Calculated properties

crystal & symmetry & case & method & remark & result \\
\hline
interstitial-type O defect near the boundary of non-crystalline Al2O3 on non-crystalline In3GaZn2O8 & - & 2.2 Å inside amorphous Al2O3 from interface 1, 1×Al + 1×In + 1×O bonding in charge state +2, 2×Al + 1×In in charge state -2 & hybrid DFT (HSE06) & one site in one model; this method missed its lab check & isotropic hyperfine coupling constant A_iso of the 17O nucleus with the most spin density, charge state +1 -54.7 MHz \\
free-standing (011) slab of polar orthorhombic (Pca21) HfO2 with 4 cation layers & - & 1 by 2 cell, polar axis c, positive face gains and negative face loses 1 O²⁻ per 74 Å² cell, face names follow the film's polarization when cut & r2SCAN on r2SCAN+rVV10 geometries & not checked against measurements; the film left that phase as it relaxed, and what it became depends on the search; the bare film is only metastable & energy change relative to the bare film per pair of surface charges added (negative = favorable) -2.642 eV \\
the gas-phase abstraction HfF4 + GeH3 → HfF3 + GeH3F & - & - & transition-state theory with Eckart tunneling on PBE0-D3(BJ)//ωB97X-D3(BJ) & not checked against measurements; strong spin-orbit coupling is left out & log10(k∞/cm³ molecule⁻¹ s⁻¹) at 100 °C -26.9; log10(k∞/cm³ molecule⁻¹ s⁻¹) at 200 °C -23.2; log10(k∞/cm³ molecule⁻¹ s⁻¹) at 300 °C -21.2; log10(k∞/cm³ molecule⁻¹ s⁻¹) at 400 °C -19.8 \\
reaction Mo(CH2CHCH2)Cp(CO)2* → Mo(CH2CCH2)Cp(CO)2* + H* on Mo(321) precovered with 6.6 CO per nm² & - & 1.67 nm² of surface per periodic cell & rev-vdW-DF2 & the barrier may be far too high, as the path may not begin at the reactant's lowest pose & stretched C-H bond length in the TS geometry (bond breaking) 1.52 angstrom; magnitude of the imaginary vibrational wavenumber at the saddle point, slab kept rigid 627 1/cm; net QTAIM charge on the adsorbate in the transition state -2.41 e; change in forward activation energy on including zero-point energy -0.01 eV \\
the reaction Sc(acac)3* → Sc(acac)2* + acac* on Al/Sc-terminated Al3Sc(111) precovered with 6.9 H per nm² & - & 2.03 nm² cell, acac: acetylacetonate & rev-vdW-DF2 & this method missed its lab check on clean surfaces' barriers; the search may have missed a lower arrangement of the layer; DFT didn't follow the whole path & ETS − EIS, with the adsorbed reactant as initial state 1.16 eV; transition-state energy referenced to the vapor-phase reactant -1.06 eV; change in transition-state energy from the clean surface, with both energies relative to the gas 1.31 eV \\
non-crystalline In-Ga oxide of metal composition In:Ga = 1:5 & - & O atom (bonded to 3 Ga at 1.83 to 1.90 Å), defect-free, melt-quenched sample 7 & DFT (r2SCAN) & such values missed their lab check; a learned potential made the glass & ¹⁷O NMR quadrupolar coupling parameter C_Q 5.20 MHz; η (EFG) 0.49 \\
monoclinic zirconia & - & C_O–N_O, defect charge +2, O site with CN = 3, C1 point symmetry & HSE06 at r2SCAN's lattice & - & length of the defect's C-N bond 1.226 angstrom \\
amorphous In-Ga-Zn-O (In:Ga:Zn = 1:3:6) & - & Zn atom (neighbours O at 1.90, 1.98, 2.03 and 2.04 Å; nearest metal Zn at 2.69 Å), defect-free, melt-quenched sample 7 & r2SCAN ΔSCF & not checked against measurements; a learned potential made the glass & Zn 2p BE shift vs. mean Zn BE of the defect-free film 0.44 eV \\
amorphous organosilicate dielectric (SiCOH) with a CH2 bridge fraction of 0.25 (model composition Si32C16O48H32) & - & reaction Si-C + CH3OH → Si-OCH3 + H-C of one molecule with one Si-C bond, one representative site, d(Si–C) = 1.85 Å, attacked Si bound to 2 O + 2 C, leaving C to 2 H + 2 Si, ∠Si–C–X = 109°, 109°, 110° & r2SCAN on r2SCAN+rVV10 geometries & barely checked against measurements; the glass is a bond-switching model; probably about 0.2 eV too low, to judge by coupled cluster on molecules & reaction barrier measured from the free molecule and the empty glass 2.17 eV; activation energy Ea from the lowest-energy pre-reaction state at the bond 2.00 eV \\
adsorbate-free Pt (111) facet & - & Cl atom (bonded to Mo, and to Pt of the surface; Cl-Mo 2.37 Å, Cl-surface Pt 2.53 Å) of intact adsorbed MoO2Cl2, adsorbate coverage of 0.94 per nm² & PBEsol ΔSCF on r2SCAN+rVV10 geometries & its lab check passed, but had no case like this; partly dissociated, with a bond stretched by over 18% & EB(Cl 2p3/2) (EF = 0, calibrated to one experimental line) 198.24 eV \\
alpha-cristobalite SiO2 (101) surface carrying 4.9 × 10¹⁴ single silanols/cm² & - & band of the bend of CH bonded to two C and Ru (mixed with the C-C stretch of CH bonded to two C and Ru; the 3rd highest in wavenumber of 5 such; 2 modes per cell) at the reacting site before the step O-Ru(C5H5)* + HCOOH → O-Ru(O2CH)* + CpH (earlier: RuCp2 binds at O-H and loses Cp as CpH), cell covering 1.6 square nanometres & rev-vdW-DF2 & such values missed their lab check in r2SCAN+rVV10 & intensity-weighted mean harmonic frequency 1027 1/cm \\
tantalum diboride & P6/mmm, No. 191 & vanadium diffusion by exchange with a vacancy, occupying the Ta lattice site, associated with a missing Ta atom & DFT (r2SCAN) & not checked against measurements; the ideal crystal is unstable in this method & vacancy–solute binding energy, positive for attraction -0.02 eV \\
zinc blende GaN with Be on 8.33% of the cation sites and Si on 8.33% of the cation sites & - & stress-free, one quasi-random Ga40Be4Si4N48 cell & r2SCAN+rVV10 & - & unit-cell volume per cation site 21.59 Å3 \\
Si–Si bond oxidation by H2O2 in the presence of HCl in water (SiH(OH)2-SiH3 cluster model of Si) & - & 3 additional explicit water molecules, 1 M preassociated etchant, stepwise oxidation & LC-ωPBE-D3(BJ)/SMD//B3LYP-D4 & this method missed its lab check & effective activation Gibbs energy at 25 °C (maximum rise above the lowest preceding minimum, reactants included) 111.7 kJ mol⁻¹; log₁₀(k_TST/s⁻¹) per bond (25 °C, [preassociated etchant] = 1 M) -6.8 \\
reaction RhCp(CO)2* → RhCp(CO)* + CO* on Rh(211) precovered with 7.9 NH per nm² & - & 1.78 nm² of surface per periodic cell & harmonic transition-state theory on optB88-vdW//rev-vdW-DF2 & the same calculation in rev-vdW-DF2 missed its lab check on clean surfaces' barriers; an adsorbate's ring lies on the surface, and has nearly left its metal; the barrier may be too high, as the path starts above the reactants' lowest state; may be too fast, as any rise to the separated fragments isn't counted & log10(kf/s⁻¹) at 200 °C 4.5; log10(kf/s⁻¹) at 300 °C 6.0; log10(kf/s⁻¹) at 400 °C 7.0 \\
amorphous In-Ga-Zn-O (In:Ga:Zn = 2:3:1) & - & O atom (bonded to 1 In and 2 Ga; 3.44 Å from the defect) at an O vacancy (charge +2; the missing O was bonded to 1 In and 2 Ga; nearest metals Ga at 2.3 Å, Ga at 2.4 Å, In at 2.6 Å, Zn at 2.8 Å and Ga at 3.1 Å) & HSE06 on r2SCAN geometries & such values missed their lab check; a learned potential made the glass; includes a lasting rearrangement of the glass & ¹⁷O NMR quadrupolar coupling parameter C_Q 5.86 MHz \\
anatase titanium dioxide & - & Al_Ti–N_O, charge +1, spin 1/2, about Cs symmetry, nucleus: O with 1 Al at 1.89 Å and 2 Ti at 1.90 to 1.96 Å, 2.66 Å from the atom with the most spin, mean of 2 alike & hybrid DFT (HSE06) & - & atomic p spin population ρp (PAW sphere) 0.008 electrons \\
the aqueous cleavage of the Si-Ge bond of SiH(GeH3)(OH)-GeH3 (a cluster model of SiGe) by water (helped by NH3) & - & 3 further explicit waters, etchant at 1 mol/L, associative path & ωB97M-V/SMD//B3LYP-D4 & this method missed its lab check & G_rel of the reactant complex (RC) at 25 °C, with the infinitely separated reactants set to zero 18.8 kJ mol⁻¹; ΔG_TS1 referenced to the separate reactants (Si–O bond making and H transfer, T = 25 °C) 49.8 kJ mol⁻¹; G(first intermediate, adduct) − G(separated reactants) at 25 °C 42.5 kJ mol⁻¹; Gibbs free energy of the second intermediate (bond cleaved, new group on the central atom) relative to the separated reactants at 25 °C 10.3 kJ mol⁻¹; G(TS3, H transfer) − G(isolated reactants) at 25 °C 27.0 kJ mol⁻¹; Gibbs free energy of the product complex relative to the separated reactants at 25 °C -64.1 kJ mol⁻¹ \\
bare a-Al2O3 & - & C atom (bonded to 3 H and Al, and to Al of the surface) of intact adsorbed AlMe3, adsorbate coverage of 0.90 per nm² & r2SCAN+rVV10 & one small patch, and a learned potential made the glass; at best metastable, as a reacted form is lower & smallest bonded C–H distance 1.09 angstrom; longest C–H bond length 1.10 angstrom; bonded C–Al distance 2.26 angstrom; bond length between adsorbate C and surface Al 2.05 angstrom; height h above the top non-H atom of the adsorbate-free slab 1.8 angstrom \\
MgZnO2 (Pmc21) with 12.5% of the Mg sites occupied by Sb (2.6×10²¹ cm⁻³) & - & ordered-alloy crystal, periodically repeated neutral dopant, fixed undoped r2SCAN cell, mirror-only (m) site, no spin–orbit coupling & HSE06 on r2SCAN geometries & not checked against measurements; the host is distorted throughout the cell; another form is close in energy, and other methods may prefer it & theoretical second-lowest majority-spin impurity band in the forbidden gap, mean energy relative to the valence band edge 3.50 eV; theoretical bottom of the second-lowest in-gap impurity band in the majority-spin channel, referenced to the valence band maximum 3.45 eV; theoretical maximum energy of the second-lowest majority-spin in-gap impurity band above the VBM 3.56 eV; occupation fraction of the 2nd-lowest majority-spin gap-state band 100 %; Sb character of the second-lowest majority-spin impurity band in the band gap 54 %; proportion of the second-lowest in-gap impurity band localised on the neighbours of Sb (majority spin) 27 % \\
w-aluminum nitride & - & Ge_Al–Zr_Al, charge +1, spin 1/2, about Cs symmetry, nucleus: Ge with 4 N at 1.85 to 1.89 Å, part of the defect, 3.35 Å from the atom with the most spin & r2SCAN on HSE06 geometries & this charge is never the stable one & ⁷³Ge quadrupolar coupling constant 11.8 MHz; site spin magnetisation (Voronoi-cell integration) 0.026 electrons \\
rupture of the Si–O linkage of Si(OH)3-OH by H3PO4 acting together with H3O⁺ in water & - & associative mechanism, 3 additional explicit waters, preformed etchant complex at 1 mol/L & ωB97M-V/SMD//B3LYP-D4 & this method missed its lab check & gas-phase ΔEel part of the activation Gibbs energy at 25 °C -48.7 kJ mol⁻¹; ΔΔG‡_solv (continuum model, 25 °C) 24.5 kJ mol⁻¹; zero-point energy contribution to the Gibbs free energy of activation at 25 °C 21.1 kJ mol⁻¹; thermal correction to ΔH‡ at 25 °C (ZPE not included) -4.5 kJ mol⁻¹ \\
bare zinc-blende ZnS(110) & - & etch step HF(g) → F (on 1 Zn) + H (on 1 S), with the surface's Zn-S parted (HF splitting its H-F bond, starting over Zn and S), 1.22 nm² cell & r2SCAN+rVV10 & not checked against measurements & adsorption energy of the reactant in the initial state, negative when bound -0.64 eV; ΔE of the same dissociation (separated reactants → most stable product found, not necessarily bonded as written) 0.12 eV \\
TaAl3 & I4/mmm & D022 structure, under a constant hydrostatic pressure of 8 GPa, in shear on (001) along [010], other stresses relaxed, stress and strain counted from the hydrostatic state & DFT (r2SCAN) & - & relative volume change at 21% shear strain 3.2 % \\
initially bare Si(111), with adatoms and rest atoms (2×2), after adsorbing 7.8 HBr per nm² & - & 1.53 nm² cell & r2SCAN+rVV10 & a rebuilt layer, which a real surface needn't reach; from a provisional projection & ⟨ICOHP⟩ of Br–Si bonds, added Br bound to 1 Si -6.37 eV; average covalent bond order ICOBI between Br and Si for newly added Br bonded to 1 Si 0.91 \\
am-Ta2O5 with a surface OH concentration of 4.7 per nm² & - & C atom (bonded to 3 H and O) of intact adsorbed MeOH, adsorbate coverage of 0.79 per nm² & r2SCAN ΔSCF on r2SCAN+rVV10 geometries & its lab check passed, but had no case like this; one small patch, and a learned potential made the glass; the surface is metastable, as it has a lower form & C 1s binding energy (referenced to the vacuum level of the adsorbate-free surface, calibrated to one measured line) 291.62 eV \\
dissociation of adsorbed Ti(N(CH3)2)2Cl2 into adsorbed Ti(N(CH3)2)Cl2 and adsorbed N(CH3)2 on Si/Ti-terminated Ti5Si3(0001) & - & - & RPBE//rev-vdW-DF2 & this method puts whole depositions too far uphill; the program warned about an electronic state & reaction energy with each species adsorbed separately -0.80 eV \\
splitting of CCHCHCC* into CHCHC* and C2* on the scandium/silicon-terminated (010) face of ScSi (c the shortest axis, b the longest) & - & - & rev-vdW-DF2 & not checked against measurements & reaction energy with each species adsorbed separately -0.15 eV \\
free-standing ZrO2 slab (parent phase: tetragonal P42/nmc, orientation: (101), cation layers: 6) & - & indexed on a 3.6 × 3.6 × 5.2 Å cell, with 2 H2O taken up on each face, doped with 1 Si for Zr per 45 Å² cell, dopants in the middle layers & one-shot HSE06 on r2SCAN+rVV10 orbitals and geometries & not checked against measurements & Si solution energy E_sol (α-cristobalite as source, monoclinic ZrO2 as by-product) 1.274 eV per Si \\
gaseous AlMe2(NMe3) & - & name: dimethyl(trimethylamine)aluminium & G0W0@ωB97X-D3(BJ)//ωB97X-D3(BJ) & not checked against measurements & negative of the energy of occupied level 7 relative to vacuum, counted from the highest, degenerate levels grouped 12.7 eV; negative of the energy of occupied level 8 relative to vacuum, counted from the highest, degenerate levels grouped 13.0 eV; negative of the energy of occupied level 9 relative to vacuum, counted from the highest, degenerate levels grouped 13.2 eV; negative of the energy of occupied level 10 relative to vacuum, counted from the highest, degenerate levels grouped 13.9 eV; negative of the energy of occupied level 11 relative to vacuum, counted from the highest, degenerate levels grouped 14.2 eV; negative of the energy of occupied level 12 relative to vacuum, counted from the highest, degenerate levels grouped 15.1 eV \\
otherwise H-terminated Ge(001)-(2×1) & - & reaction F* + H* → HF(g) (recombinative desorption) at facing atoms of two dimer rows (Ge-F and Ge-H), cell cross-section 2.56 nm² parallel to the surface & RPBE//r2SCAN+rVV10 & r2SCAN+rVV10 missed its lab check on barriers; a state with two lone dangling bonds may have a lower, spin-polarized form & activation energy barrier (Ea) 1.87 eV; reverse barrier from the adsorbed products 0.47 eV; overall energy barrier including desorption (largest rise from any state to a later one) 1.87 eV \\
Ru2Al3 & I4/mmm, No. 139 & Fe_Ru center, element-rich limits at μi = μi(pure element) or where a vacancy formation energy reaches zero, other compounds neglected & PBEsol on r2SCAN geometries & not checked against measurements & defect formation energy of dissolved Fe, Ru-rich chemical potentials, bulk Fe reference 1.20 eV; defect formation energy of dissolved Fe, Al-rich chemical potentials, bulk Fe reference -0.47 eV \\